Relaxed structures from a DFT study of these cases:
- the reaction Al(tfac)2* + F* + Htfac(g) → Al(tfac)3* + HF(g) (tfac = trifluoroacetylacetonate) at a top Al atom (originally bonded to 5 F) on α-AlF3(01-12) at its fivefold site
- the reaction Al(tfac)3* → Al vacancy + Al(tfac)3(g) (tfac = trifluoroacetylacetonate) at a top Al atom (originally bonded to 5 F) on α-AlF3(01-12) at its fivefold site
- the reaction Al* + 3 F* → Al vacancy + AlF3(g) at a top Al atom (originally bonded to 5 F) on α-AlF3(01-12) at its fivefold site
- the reaction Al* + 3 F* + 3 Htfac(g) → Al vacancy + Al(tfac)3(g) + 3 HF(g) (tfac = trifluoroacetylacetonate) at a top Al atom (originally bonded to 5 F) on α-AlF3(01-12) at its fivefold site
- the vacancy left by removing a top Al atom (originally bonded to 5 F) and 3 F on α-AlF3(01-12) at its fivefold site
- the etch reaction AlF3(s) + 3 Htfac(g) → Al(tfac)3(g) + 3 HF(g) (tfac = trifluoroacetylacetonate) of bulk AlF3 (R-3c)
- a top Al atom (originally bonded to 5 F) carrying 2 tfac (the surface has 2 F fewer; tfac = trifluoroacetylacetonate) on α-AlF3(01-12) at its fivefold site
- a top Al atom (originally bonded to 5 F) carrying 3 tfac (the surface has 3 F fewer; tfac = trifluoroacetylacetonate) on α-AlF3(01-12) at its fivefold site

They can include metastable forms and reference structures, such as a clean host or a free molecule. Learned potentials proposed many of the starting structures, and made any amorphous part.

A slab (Al48C15F150H12O6), relaxed in r2SCAN+rVV10 with the first 56 atoms held:
231
Lattice="13.872 0 0 0.5614 13.8607 0 0 0 30" pbc="T T F"
F 6.68 0.451 6
F 13.616 0.451 6.001
F 3.353 3.916 6
F 10.285 3.914 6.001
F 6.958 7.379 6.001
F 13.898 7.383 6
F 3.633 10.847 6
F 10.57 10.849 6
F 1.965 0.369 7.363
F 8.901 0.369 7.363
F 3.991 1.794 7.396
F 10.927 1.794 7.397
F 5.574 3.834 7.363
F 12.509 3.834 7.362
F 0.663 5.26 7.395
F 7.6 5.259 7.396
F 2.246 7.3 7.363
F 9.181 7.299 7.362
F 4.272 8.725 7.396
F 11.207 8.725 7.395
F 5.854 10.765 7.363
F 12.791 10.765 7.363
F 0.944 12.19 7.396
F 7.88 12.19 7.396
Al 0.153 0.141 7.579
Al 7.089 0.141 7.579
Al 3.762 3.606 7.579
Al 10.697 3.606 7.58
Al 0.434 7.072 7.579
Al 7.37 7.071 7.579
Al 4.042 10.536 7.579
Al 10.978 10.537 7.579
Al 3.605 0.18 7.966
Al 10.541 0.18 7.967
Al 0.277 3.646 7.966
Al 7.214 3.645 7.967
Al 3.886 7.111 7.966
Al 10.822 7.111 7.965
Al 0.559 10.576 7.966
Al 7.494 10.576 7.966
F 6.93 1.913 8.076
F 13.866 1.913 8.076
F 2.002 3.298 8.083
F 8.938 3.297 8.086
F 3.603 5.378 8.076
F 10.539 5.378 8.075
F 5.611 6.763 8.085
F 12.546 6.763 8.082
F 7.211 8.843 8.075
F 14.147 8.843 8.077
F 2.283 10.227 8.084
F 9.219 10.228 8.083
F 3.883 12.308 8.076
F 10.819 12.308 8.077
F 5.891 13.693 8.084
F 12.827 13.693 8.084
F 11.064 3.362 9.437
F 0.824 6.796 9.406
F 7.752 6.801 9.412
F 4.429 10.254 9.409
F 8.02 13.74 9.448
F 4.104 3.374 9.494
F 11.35 10.3 9.45
F 1.065 13.759 9.466
F 3.302 0.61 9.612
F 10.239 0.559 9.619
F 6.85 4.078 9.598
F 13.883 4.07 9.614
F 3.567 7.512 9.619
F 10.468 7.586 9.582
F 7.2 10.996 9.619
F 14.108 10.997 9.613
F 9.041 4.113 10.769
F 11.238 5.518 10.775
F 12.674 7.551 10.828
F 4.567 12.398 10.84
F 5.465 0.59 10.916
F 12.395 0.598 10.942
F 7.606 2.012 10.894
F 5.737 7.528 10.854
F 0.96 8.941 10.856
F 7.889 8.945 10.883
F 2.409 10.985 10.863
F 9.362 10.984 10.946
F 0.669 2.01 10.988
F 2.125 4.063 11.028
F 4.266 5.472 10.973
Al 0.551 7.209 11.105
Al 7.485 7.201 11.117
Al 4.164 10.671 11.112
F 11.492 12.408 11.061
Al 0.27 0.266 11.235
Al 7.212 0.275 11.191
Al 10.783 3.801 11.228
Al 11.11 10.65 11.185
Al 3.74 0.268 11.338
Al 10.667 0.335 11.349
Al 3.893 3.731 11.281
Al 0.383 3.752 11.342
Al 7.376 3.756 11.286
Al 10.951 7.188 11.259
Al 0.701 10.664 11.339
Al 4.022 7.208 11.351
Al 7.632 10.673 11.352
F 3.497 2.017 11.642
F 10.368 2.071 11.561
F 12.531 3.42 11.573
F 7.098 5.516 11.612
F 14.013 5.53 11.595
F 2.259 6.901 11.621
F 9.206 6.884 11.593
F 10.719 8.929 11.602
F 3.773 8.977 11.593
F 5.879 10.342 11.611
F 12.828 10.311 11.615
F 7.384 12.419 11.627
F 14.311 12.403 11.634
F 2.557 13.778 11.597
F 9.498 13.805 11.625
F 5.646 3.415 11.652
F 10.523 4.292 12.847
F 14.083 7.681 12.843
F 3.842 11.139 12.842
F 6.963 0.673 12.939
F 7.167 7.679 12.857
F 13.879 0.622 13.008
F 7.922 3.523 12.983
F 3.66 4.125 13.05
F 11.378 6.921 13.003
F 10.829 10.886 12.983
F 4.654 13.798 13.037
F 11.064 0.257 13.094
F 0.647 3.564 13.109
F 4.445 6.993 13.059
F 1.069 10.34 13.069
F 8.006 10.387 13.089
F 4.274 2.109 14.338
F 5.868 4.332 14.313
F 9.36 7.69 14.292
F 2.113 0.651 14.4
F 9.053 0.789 14.437
F 1.025 5.618 14.41
F 2.402 7.646 14.362
F 4.596 9.094 14.374
F 6.002 11.062 14.437
F 1.169 12.451 14.422
F 8.19 12.536 14.434
F 7.947 5.673 14.529
Al 0.68 7.33 14.459
Al 7.6 7.392 14.488
Al 4.254 10.814 14.476
F 12.924 10.966 14.496
Al 7.279 0.445 14.689
Al 7.518 3.866 14.658
Al 11.104 7.265 14.694
Al 11.194 10.765 14.679
Al 0.39 0.351 14.776
Al 3.855 0.427 14.84
Al 4.149 3.852 14.841
Al 10.742 0.365 14.854
F 6.964 2.188 14.894
Al 0.703 3.821 14.859
Al 4.166 7.351 14.875
F 11.451 8.997 14.868
Al 0.852 10.739 14.893
Al 7.753 10.832 14.882
F 10.934 12.485 14.866
F 5.593 0.002 14.986
F 0.153 2.129 15.028
F 12.88 6.959 15.001
F 12.486 0.048 15.082
F 3.809 5.624 15.069
F 5.988 7.058 15.107
F 0.484 8.933 15.137
F 2.646 10.419 15.071
F 4.074 12.432 15.106
F 2.36 3.547 15.226
F 7.478 9.011 15.159
F 9.529 10.476 15.17
F 11.014 2.066 15.433
F 8.628 3.721 15.898
F 10.596 6.421 16.019
F 13.606 4.371 16.085
F 4.717 3.608 16.404
O 7.584 0.345 16.505
F 3.629 0.725 16.483
F 3.88 7.838 16.454
F 0.633 11.035 16.53
F 7.463 11.188 16.513
O 0.663 0.155 16.572
O 10.348 0.234 16.74
F 11.56 10.973 16.803
H 3.055 12.35 17.102
Al 10.856 2.077 17.207
O 11.273 3.814 17.452
C 10.516 13.06 17.478
C 8.098 13.55 17.553
F 12.799 12.523 17.741
C 1.601 13.77 17.734
O 12.391 1.473 17.848
H 12.389 5.975 17.815
C 11.593 12.027 17.78
H 5.502 0.194 17.902
C 2.628 12.731 18.019
C 9.286 12.823 17.967
O 9.395 2.151 18.246
C 10.795 4.658 18.26
H 6.573 12.409 18.397
C 6.858 13.464 18.354
C 11.6 5.87 18.554
H 10.972 6.759 18.588
H 2.152 11.914 18.567
H 9.148 11.986 18.637
H 3.411 13.159 18.647
F 6.69 2.653 18.664
C 0.458 0.568 18.866
C 13.151 1.254 18.857
C 8.962 3.202 18.86
C 9.569 4.423 18.935
F 11.402 11.386 18.923
H 7.057 13.789 19.378
H 9.13 5.201 19.54
H 12.044 5.739 19.546
C 7.634 2.951 19.561
H 0.933 0.411 19.822
F 12.44 3.104 20.148
C 12.585 1.765 20.181
F 7.223 4.001 20.276
F 11.354 1.244 20.376
F 7.747 1.9 20.402
F 13.329 1.464 21.245

A slab (Al48C15F150H12O6), relaxed in r2SCAN+rVV10 with the first 56 atoms held:
231
Lattice="13.872 0 0 0.5614 13.8607 0 0 0 30" pbc="T T F"
F 6.68 0.451 6
F 13.616 0.451 6.001
F 3.353 3.916 6
F 10.285 3.914 6.001
F 6.958 7.379 6.001
F 13.898 7.383 6
F 3.633 10.847 6
F 10.57 10.849 6
F 1.965 0.369 7.363
F 8.901 0.369 7.363
F 3.991 1.794 7.396
F 10.927 1.794 7.397
F 5.574 3.834 7.363
F 12.509 3.834 7.362
F 0.663 5.26 7.395
F 7.6 5.259 7.396
F 2.246 7.3 7.363
F 9.181 7.299 7.362
F 4.272 8.725 7.396
F 11.207 8.725 7.395
F 5.854 10.765 7.363
F 12.791 10.765 7.363
F 0.944 12.19 7.396
F 7.88 12.19 7.396
Al 0.153 0.141 7.579
Al 7.089 0.141 7.579
Al 3.762 3.606 7.579
Al 10.697 3.606 7.58
Al 0.434 7.072 7.579
Al 7.37 7.071 7.579
Al 4.042 10.536 7.579
Al 10.978 10.537 7.579
Al 3.605 0.18 7.966
Al 10.541 0.18 7.967
Al 0.277 3.646 7.966
Al 7.214 3.645 7.967
Al 3.886 7.111 7.966
Al 10.822 7.111 7.965
Al 0.559 10.576 7.966
Al 7.494 10.576 7.966
F 6.93 1.913 8.076
F 13.866 1.913 8.076
F 2.002 3.298 8.083
F 8.938 3.297 8.086
F 3.603 5.378 8.076
F 10.539 5.378 8.075
F 5.611 6.763 8.085
F 12.546 6.763 8.082
F 7.211 8.843 8.075
F 14.147 8.843 8.077
F 2.283 10.227 8.084
F 9.219 10.228 8.083
F 3.883 12.308 8.076
F 10.819 12.308 8.077
F 5.891 13.693 8.084
F 12.827 13.693 8.084
F 0.825 6.796 9.406
F 7.749 6.811 9.414
F 4.426 10.259 9.413
F 11.351 10.296 9.45
F 8.027 13.741 9.441
F 4.106 3.365 9.453
F 11.061 3.363 9.452
F 1.068 13.758 9.471
F 3.29 0.611 9.607
F 10.244 0.564 9.619
F 6.896 4.053 9.615
F 13.863 4.062 9.615
F 3.564 7.524 9.616
F 10.468 7.583 9.583
F 7.195 10.979 9.621
F 14.108 10.999 9.615
F 9.05 4.102 10.836
F 11.243 5.514 10.781
F 12.672 7.547 10.827
F 4.568 12.403 10.842
F 5.464 0.59 10.897
F 12.403 0.594 10.947
F 7.621 2.005 10.946
F 2.117 4.067 10.941
F 5.732 7.542 10.862
F 0.958 8.943 10.861
F 7.883 8.938 10.908
F 2.406 10.991 10.869
F 9.359 10.973 10.949
F 0.682 2.007 10.996
F 4.266 5.481 10.952
F 11.496 12.401 11.049
Al 0.548 7.207 11.102
Al 7.48 7.192 11.123
Al 4.161 10.678 11.117
Al 0.276 0.266 11.239
Al 7.217 0.267 11.178
Al 3.879 3.733 11.211
Al 11.108 10.646 11.183
Al 3.742 0.277 11.322
Al 10.672 0.329 11.344
Al 0.395 3.751 11.346
Al 10.794 3.796 11.254
Al 4.019 7.218 11.344
Al 10.948 7.182 11.259
Al 0.698 10.667 11.339
Al 7.379 3.75 11.359
Al 7.627 10.665 11.355
F 3.478 2.025 11.615
F 10.388 2.062 11.582
F 5.611 3.379 11.577
F 12.554 3.411 11.599
F 7.081 5.518 11.592
F 14.023 5.526 11.602
F 2.257 6.903 11.617
F 9.204 6.88 11.595
F 10.721 8.926 11.604
F 3.762 8.988 11.599
F 5.87 10.344 11.621
F 12.827 10.312 11.621
F 7.38 12.408 11.603
F 14.312 12.405 11.644
F 2.563 13.774 11.603
F 9.506 13.788 11.616
F 14.072 7.678 12.84
F 6.951 0.603 12.918
F 10.582 4.297 12.873
F 7.161 7.648 12.879
F 3.838 11.171 12.852
F 13.896 0.634 13.02
F 3.527 4.145 12.966
F 11.372 6.927 13.006
F 10.82 10.891 12.982
F 4.663 13.834 13.029
F 11.075 0.228 13.088
F 0.737 3.572 13.123
F 7.873 3.583 13.076
F 4.428 7.014 13.059
F 1.069 10.347 13.075
F 7.987 10.392 13.1
F 5.782 4.477 13.786
F 4.32 2.177 14.305
F 9.331 7.621 14.312
F 2.386 7.657 14.329
F 2.139 0.677 14.401
F 9.048 0.778 14.419
F 1.055 5.622 14.412
F 4.556 9.138 14.384
F 1.156 12.465 14.439
Al 0.667 7.329 14.454
Al 7.56 7.386 14.523
Al 4.236 10.865 14.492
F 12.915 10.955 14.492
F 5.988 11.081 14.466
F 8.202 12.527 14.453
Al 4.258 3.951 14.622
Al 7.281 0.433 14.662
F 7.792 5.677 14.721
Al 11.087 7.248 14.697
Al 11.184 10.76 14.675
Al 0.407 0.369 14.788
Al 10.741 0.373 14.834
Al 3.883 0.467 14.81
F 6.855 2.134 14.769
Al 7.183 3.886 14.791
Al 0.847 3.828 14.889
Al 4.133 7.402 14.865
F 11.43 8.985 14.857
Al 0.837 10.743 14.888
Al 7.744 10.832 14.896
F 10.955 12.485 14.877
F 0.236 2.159 15.044
F 12.877 6.936 14.996
F 6.153 13.831 14.97
F 12.497 0.098 15.089
F 3.848 5.638 15.07
F 5.922 7.145 15.134
F 0.477 8.929 15.135
F 2.632 10.458 15.091
F 4.058 12.483 15.136
F 7.484 9.016 15.173
F 9.524 10.477 15.174
F 2.537 3.587 15.269
F 10.998 2.083 15.394
F 5.528 3.866 15.925
F 8.385 3.655 15.955
F 10.619 6.44 16.059
F 13.877 4.356 16.221
F 3.714 0.886 16.441
F 3.784 7.839 16.448
O 7.555 0.392 16.495
F 0.601 11.016 16.529
F 7.458 11.193 16.529
O 0.708 0.162 16.579
O 10.335 0.261 16.719
F 11.526 10.969 16.81
Al 10.852 2.1 17.164
O 11.321 3.828 17.384
C 10.503 13.084 17.45
H 2.406 11.846 17.507
C 8.09 13.595 17.542
H 3.605 13.149 17.594
F 12.785 12.539 17.678
O 12.391 1.48 17.806
H 12.5 5.961 17.76
C 11.58 12.048 17.754
C 1.608 13.768 17.757
H 5.51 0.261 17.939
C 9.273 12.849 17.937
C 2.676 12.769 18.024
O 9.418 2.21 18.229
C 10.864 4.689 18.188
H 6.575 12.472 18.429
C 6.869 13.524 18.375
C 11.724 5.855 18.512
F 6.715 2.728 18.584
H 11.138 6.766 18.611
H 9.13 12.009 18.601
C 13.087 1.194 18.838
C 8.986 3.293 18.787
C 9.616 4.504 18.837
C 0.403 0.519 18.877
F 11.408 11.44 18.918
H 2.801 12.577 19.087
H 9.182 5.308 19.41
H 7.096 13.853 19.392
C 7.644 3.086 19.475
H 12.192 5.65 19.482
H 0.822 0.321 19.851
F 7.216 4.18 20.112
C 12.41 1.555 20.16
F 12.04 2.85 20.17
F 11.279 0.825 20.287
F 7.739 2.093 20.385
F 13.16 1.337 21.239

A slab (Al48C15F150H12O6), relaxed in r2SCAN+rVV10 with the first 56 atoms held:
231
Lattice="13.872 0 0 0.5614 13.8607 0 0 0 30" pbc="T T F"
F 6.68 0.451 6
F 13.616 0.451 6.001
F 3.353 3.916 6
F 10.285 3.914 6.001
F 6.958 7.379 6.001
F 13.898 7.383 6
F 3.633 10.847 6
F 10.57 10.849 6
F 1.965 0.369 7.363
F 8.901 0.369 7.363
F 3.991 1.794 7.396
F 10.927 1.794 7.397
F 5.574 3.834 7.363
F 12.509 3.834 7.362
F 0.663 5.26 7.395
F 7.6 5.259 7.396
F 2.246 7.3 7.363
F 9.181 7.299 7.362
F 4.272 8.725 7.396
F 11.207 8.725 7.395
F 5.854 10.765 7.363
F 12.791 10.765 7.363
F 0.944 12.19 7.396
F 7.88 12.19 7.396
Al 0.153 0.141 7.579
Al 7.089 0.141 7.579
Al 3.762 3.606 7.579
Al 10.697 3.606 7.58
Al 0.434 7.072 7.579
Al 7.37 7.071 7.579
Al 4.042 10.536 7.579
Al 10.978 10.537 7.579
Al 3.605 0.18 7.966
Al 10.541 0.18 7.967
Al 0.277 3.646 7.966
Al 7.214 3.645 7.967
Al 3.886 7.111 7.966
Al 10.822 7.111 7.965
Al 0.559 10.576 7.966
Al 7.494 10.576 7.966
F 6.93 1.913 8.076
F 13.866 1.913 8.076
F 2.002 3.298 8.083
F 8.938 3.297 8.086
F 3.603 5.378 8.076
F 10.539 5.378 8.075
F 5.611 6.763 8.085
F 12.546 6.763 8.082
F 7.211 8.843 8.075
F 14.147 8.843 8.077
F 2.283 10.227 8.084
F 9.219 10.228 8.083
F 3.883 12.308 8.076
F 10.819 12.308 8.077
F 5.891 13.693 8.084
F 12.827 13.693 8.084
F 11.067 3.347 9.443
F 4.112 3.353 9.421
F 0.826 6.809 9.421
F 7.747 6.817 9.418
F 4.422 10.271 9.424
F 11.356 10.284 9.447
F 1.106 13.729 9.418
F 8.011 13.744 9.477
F 3.312 0.609 9.611
F 10.227 0.561 9.619
F 6.845 4.067 9.587
F 13.827 4.084 9.608
F 3.578 7.536 9.618
F 10.493 7.568 9.599
F 7.203 10.973 9.633
F 14.128 11 9.623
F 2.098 4.073 10.85
F 9.023 4.056 10.771
F 11.235 5.497 10.791
F 12.409 0.586 10.854
F 0.678 2.022 10.89
F 7.615 1.998 10.93
F 4.269 5.491 10.922
F 5.744 7.54 10.905
F 12.684 7.541 10.852
F 0.966 8.954 10.9
F 2.415 11.009 10.894
F 9.356 10.967 10.935
F 4.564 12.414 10.865
F 5.482 0.6 10.959
F 7.87 8.924 10.956
F 11.514 12.4 10.966
Al 0.279 0.284 11.124
Al 3.849 3.742 11.146
Al 0.551 7.213 11.126
Al 7.496 7.18 11.138
Al 4.169 10.685 11.137
Al 7.236 0.269 11.25
Al 10.782 3.769 11.224
Al 11.111 10.653 11.18
Al 3.754 0.287 11.333
Al 7.351 3.734 11.276
Al 0.388 3.756 11.338
Al 4.022 7.226 11.349
Al 10.964 7.174 11.303
Al 10.694 0.296 11.352
Al 0.706 10.683 11.36
Al 7.636 10.668 11.378
F 5.58 3.369 11.53
F 3.458 2.036 11.595
F 10.42 2.023 11.586
F 12.549 3.419 11.619
F 7.089 5.491 11.553
F 14.044 5.526 11.629
F 2.266 6.907 11.627
F 9.211 6.875 11.601
F 10.736 8.939 11.624
F 3.766 8.994 11.608
F 12.84 10.338 11.634
F 5.875 10.357 11.629
F 14.33 12.445 11.638
F 2.552 13.81 11.596
F 9.525 13.778 11.648
F 7.39 12.419 11.661
F 10.44 4.228 12.816
F 13.827 0.773 12.873
F 3.433 4.188 12.859
F 7.192 7.493 12.942
F 14.076 7.689 12.875
F 10.825 11.06 12.938
F 3.864 11.161 12.889
F 7.024 0.72 13.021
F 7.731 3.557 13.028
F 11.374 6.861 13.022
F 4.705 13.841 13.034
F 11.186 0.125 13.088
F 0.789 3.509 13.098
F 4.418 7.037 13.076
F 7.996 10.344 13.104
F 1.113 10.412 13.102
F 5.635 4.605 13.63
F 4.404 2.226 14.175
F 2.152 0.639 14.278
F 2.374 7.674 14.342
F 9.162 0.69 14.369
F 11.396 8.94 14.4
F 12.967 10.924 14.434
F 8.157 12.486 14.385
Al 0.422 0.455 14.489
Al 4.119 3.974 14.489
F 1.017 5.645 14.466
F 9.295 7.29 14.46
Al 0.653 7.376 14.499
F 4.529 9.137 14.476
Al 4.268 10.891 14.542
F 6.014 11.037 14.498
F 1.182 12.57 14.46
Al 6.92 3.893 14.583
Al 7.549 7.27 14.603
Al 11.224 10.727 14.603
Al 7.421 0.389 14.792
Al 3.93 0.508 14.798
F 11.198 2.294 14.785
Al 11.085 7.078 14.785
Al 10.852 0.483 14.861
Al 0.757 3.877 14.894
F 12.881 4.121 14.872
F 7.719 5.437 14.931
Al 4.105 7.397 14.886
Al 0.842 10.799 14.928
Al 7.792 10.802 14.919
F 5.655 0.211 15.04
F 3.776 5.625 15.034
F 7.355 2.314 15.097
F 2.504 3.516 15.07
F 10.794 5.318 15.073
F 12.903 6.977 15.098
F 9.579 10.477 15.137
F 2.639 10.556 15.142
F 4.151 12.538 15.143
F 11.168 12.465 15.074
F 12.664 0.223 15.168
F 0.441 2.078 15.194
F 5.906 7.056 15.165
F 7.539 8.925 15.151
F 0.524 8.981 15.208
F 5.501 3.841 15.74
Al 11.463 3.776 15.928
F 3.524 1.039 16.337
F 7.734 0.195 16.437
O 10.754 7.613 16.478
F 3.761 7.745 16.487
F 7.532 11.083 16.548
F 0.543 11.226 16.524
O 10.493 0.669 16.617
O 9.841 3.481 16.683
O 0.815 4.402 16.657
F 11.739 10.202 16.7
O 12.436 2.608 17.063
O 11.895 5.171 17.22
C 11.401 7.969 17.519
F 7.49 4.557 17.59
C 9.82 0.603 17.672
C 9.279 3.03 17.741
C 1.168 3.806 17.724
F 3.392 4.621 17.67
H 12.691 0.046 17.763
C 11.263 9.469 17.801
H 9.39 12.622 17.807
C 13.252 2.097 17.873
F 9.997 9.819 17.954
H 11.114 12.549 18.21
C 9.269 1.77 18.279
C 0.611 2.679 18.271
C 12.059 5.741 18.313
C 10.204 13.138 18.328
C 8.445 4.115 18.431
C 12.047 7.174 18.422
C 12.886 0.799 18.529
C 2.319 4.509 18.454
F 9.219 5.178 18.738
F 1.916 5.75 18.791
F 11.967 9.902 18.835
H 11.96 0.924 19.097
H 1.123 2.225 19.106
H 13.671 0.443 19.191
H 8.682 1.623 19.172
H 12.429 7.621 19.328
H 12.001 3.918 19.433
H 9.938 13.226 19.38
F 7.846 3.719 19.555
F 2.687 3.882 19.579
C 12.257 4.964 19.578
H 13.305 5.038 19.884
H 11.655 5.39 20.381
